[r²SCAN+rVV10] Ta_3 cluster adsorbed on Ir(111), lowest flat-lying form: r_min(Ta-Ta) within the cluster = 2.85 Å, shortest interatomic distance to Ir in the surface = 2.50 Å, net Bader charge of the cluster = 2.74 e, Σm_Hirshfeld over the cluster atoms (spin only) = 2.4 μ_B, cluster–support adhesion energy, E_adh (gas-phase cluster fixed in the adsorbed geometry as reference, positive for binding) = 16.90 eV
[r²SCAN+rVV10] cluster of 3 Ta atoms on Si(111) terminated by a single H on each top Si atom, lowest form found, including any reaction with the surface (remark: it reacts with the surface, and a lower structure may well be missing): r_min(Ta-Ta) within the cluster = 2.58 Å, shortest interatomic distance to H in the surface = 1.78 Å, Σm_Hirshfeld over the cluster atoms (spin only) = 0.7 μ_B, cluster–support adhesion energy, E_adh (gas-phase cluster fixed in the adsorbed geometry as reference, positive for binding) = 9.85 eV
[PBEsol] adsorbed tantalum cluster of 4 atoms on the clean Ti-terminated TiN(111) surface, lowest heaped or upright form (remark: includes a change of the slab's own moment; the slab's magnetism may be an artefact): r_min(Ta-Ta) within the cluster = 2.51 Å, shortest interatomic distance to Ti in the surface = 2.55 Å, net Bader charge of the cluster = -1.25 e, Σm_Hirshfeld over the cluster atoms (spin only) = 0.0 μ_B, cluster–support adhesion energy, E_adh (gas-phase cluster fixed in the adsorbed geometry as reference, positive for binding) = 11.53 eV
[r²SCAN+rVV10] Ta_2 cluster on α-cristobalite SiO2(101) functionalized with F at 4.9 per nm², lowest flat-lying form: r_min(Ta-Ta) within the cluster = 2.32 Å, shortest interatomic distance to F in the surface = 2.12 Å, net Bader charge of the cluster = 0.99 e, Σm_Hirshfeld over the cluster atoms (spin only) = 0.0 μ_B, cluster–support adhesion energy, E_adh (gas-phase cluster fixed in the adsorbed geometry as reference, positive for binding) = 2.08 eV
[r²SCAN+rVV10] Ta_3 cluster on the bare buckled-dimer Ge(100) surface in its p(2×2) cell, lowest form found, including any reaction with the surface (remark: may include a change of the surface itself; an atom lies within the surface; it reacts with the surface, and a lower structure may well be missing): r_min(Ta-Ta) within the cluster = 2.63 Å, shortest interatomic distance to Ge in the surface = 2.57 Å, net Bader charge of the cluster = 2.73 e, Σm_Hirshfeld over the cluster atoms (spin only) = 0.0 μ_B, cluster–support adhesion energy, E_adh (gas-phase cluster fixed in the adsorbed geometry as reference, positive for binding) = 16.22 eV
[r²SCAN+rVV10] supported Ta_3 cluster on bare AlN(10-10), lowest flat-lying form (remark: the flat form isn't level): r_min(Ta-Ta) within the cluster = 2.46 Å, shortest interatomic distance to N in the surface = 2.04 Å, net Bader charge of the cluster = 0.76 e, Σm_Hirshfeld over the cluster atoms (spin only) = 0.8 μ_B, cluster–support adhesion energy, E_adh (gas-phase cluster fixed in the adsorbed geometry as reference, positive for binding) = 11.36 eV
[PBEsol] 4-atom Ta cluster on the bare (001) surface of tetragonal, β-Mo2N-type W2N, lowest flat-lying form (remark: the surface is metastable, as it has a lower form): r_min(Ta-Ta) within the cluster = 2.72 Å, shortest interatomic distance to N in the surface = 2.01 Å, net Bader charge of the cluster = 1.39 e, Σm_Hirshfeld over the cluster atoms (spin only) = 0.0 μ_B, cluster–support adhesion energy, E_adh (gas-phase cluster fixed in the adsorbed geometry as reference, positive for binding) = 17.75 eV
[r²SCAN+rVV10] a 4-atom Ta cluster on bare TaC(100), lowest heaped or upright form: r_min(Ta-Ta) within the cluster = 2.61 Å, shortest interatomic distance to C in the surface = 2.06 Å, net Bader charge of the cluster = 1.07 e, Σm_Hirshfeld over the cluster atoms (spin only) = 3.5 μ_B, cluster–support adhesion energy, E_adh (gas-phase cluster fixed in the adsorbed geometry as reference, positive for binding) = 9.83 eV
[PBEsol] Ta_6 on clean distorted-cubic TaN(100), lowest flat-lying form (remark: a soft, vacancy-free slab, unlike the real crystal): r_min(Ta-Ta) within the cluster = 2.65 Å, shortest interatomic distance to N in the surface = 2.03 Å, net Bader charge of the cluster = 1.72 e, Σm_Hirshfeld over the cluster atoms (spin only) = 0.0 μ_B, cluster–support adhesion energy, E_adh (gas-phase cluster fixed in the adsorbed geometry as reference, positive for binding) = 23.94 eV
[r²SCAN+rVV10] supported Ta_6 cluster on bare GaN(10-10), lowest flat-lying form (remark: the flat form isn't level): r_min(Ta-Ta) within the cluster = 2.40 Å, shortest interatomic distance to N in the surface = 1.89 Å, net Bader charge of the cluster = 2.73 e, Σm_Hirshfeld over the cluster atoms (spin only) = 1.8 μ_B, cluster–support adhesion energy, E_adh (gas-phase cluster fixed in the adsorbed geometry as reference, positive for binding) = 16.97 eV
[r²SCAN+rVV10] Ta_6 cluster on the clean m-HfO2(-111) surface, lowest heaped or upright form: r_min(Ta-Ta) within the cluster = 2.54 Å, shortest interatomic distance to O in the surface = 2.09 Å, net Bader charge of the cluster = 1.78 e, Σm_Hirshfeld over the cluster atoms (spin only) = 0.1 μ_B, cluster–support adhesion energy, E_adh (gas-phase cluster fixed in the adsorbed geometry as reference, positive for binding) = 12.68 eV
[r²SCAN+rVV10] supported Ta_6 cluster on bare TiC(100), lowest heaped or upright form: r_min(Ta-Ta) within the cluster = 2.61 Å, shortest interatomic distance to C in the surface = 2.04 Å, net Bader charge of the cluster = 2.21 e, Σm_Hirshfeld over the cluster atoms (spin only) = 0.0 μ_B, cluster–support adhesion energy, E_adh (gas-phase cluster fixed in the adsorbed geometry as reference, positive for binding) = 16.43 eV
[r²SCAN+rVV10] a 4-atom Ta cluster on monolayer WSe2, lowest flat-lying form: r_min(Ta-Ta) within the cluster = 2.43 Å, shortest interatomic distance to Se in the surface = 2.64 Å, net Bader charge of the cluster = 0.89 e, Σm_Hirshfeld over the cluster atoms (spin only) = 0.0 μ_B, cluster–support adhesion energy, E_adh (gas-phase cluster fixed in the adsorbed geometry as reference, positive for binding) = 3.25 eV
[r²SCAN+rVV10] 3-atom Ta nanocluster on the (0001) face of 4H-SiC, with one hydrogen atom bound to each outermost silicon atom, lowest form found, including any reaction with the surface (remark: it reacts with the surface, and a lower structure may well be missing): r_min(Ta-Ta) within the cluster = 2.61 Å, shortest interatomic distance to H in the surface = 1.78 Å, net Bader charge of the cluster = 3.49 e, Σm_Hirshfeld over the cluster atoms (spin only) = 0.7 μ_B, cluster–support adhesion energy, E_adh (gas-phase cluster fixed in the adsorbed geometry as reference, positive for binding) = 8.42 eV
[r²SCAN+rVV10] a 5-atom Ta cluster on bare α-Al2O3(0001), lowest flat-lying form (remark: the flat form isn't level): r_min(Ta-Ta) within the cluster = 2.46 Å, shortest interatomic distance to O in the surface = 2.12 Å, Σm_Hirshfeld over the cluster atoms (spin only) = 1.4 μ_B, cluster–support adhesion energy, E_adh (gas-phase cluster fixed in the adsorbed geometry as reference, positive for binding) = 10.28 eV
[RPBE] Ta_4 cluster adsorbed on Co(0001), lowest flat-lying form: r_min(Ta-Ta) within the cluster = 2.66 Å, shortest interatomic distance to Co in the surface = 2.31 Å, net Bader charge of the cluster = 1.73 e, Σm_Hirshfeld over the cluster atoms (spin only) = 0.2 μ_B, cluster–support adhesion energy, E_adh (gas-phase cluster fixed in the adsorbed geometry as reference, positive for binding) = 13.43 eV
[r²SCAN+rVV10] a 3-atom Ta cluster on Ru(0001), with a quarter layer of O in hcp hollows (2×2), lowest form found, including any reaction with the surface (remark: it reacts with the surface, and a lower structure may well be missing; the slab's magnetism may be an artefact): r_min(Ta-Ta) within the cluster = 3.12 Å, shortest interatomic distance to O in the surface = 1.82 Å, net Bader charge of the cluster = 5.67 e, Σm_Hirshfeld over the cluster atoms (spin only) = 0.0 μ_B, cluster–support adhesion energy, E_adh (gas-phase cluster fixed in the adsorbed geometry as reference, positive for binding) = 26.54 eV
[PBEsol] a 6-atom Ta cluster on bare β-Mo2N(001), lowest heaped or upright form: r_min(Ta-Ta) within the cluster = 2.56 Å, shortest interatomic distance to N in the surface = 2.03 Å, net Bader charge of the cluster = 1.82 e, Σm_Hirshfeld over the cluster atoms (spin only) = 0.0 μ_B, cluster–support adhesion energy, E_adh (gas-phase cluster fixed in the adsorbed geometry as reference, positive for binding) = 21.07 eV
[r²SCAN+rVV10] 4-atom Ta nanocluster on a single-layer 1T-HfS2 nanosheet, lowest flat-lying form (remark: the flat form isn't level): r_min(Ta-Ta) within the cluster = 2.56 Å, shortest interatomic distance to S in the surface = 2.36 Å, net Bader charge of the cluster = 2.63 e, Σm_Hirshfeld over the cluster atoms (spin only) = 0.1 μ_B, cluster–support adhesion energy, E_adh (gas-phase cluster fixed in the adsorbed geometry as reference, positive for binding) = 9.35 eV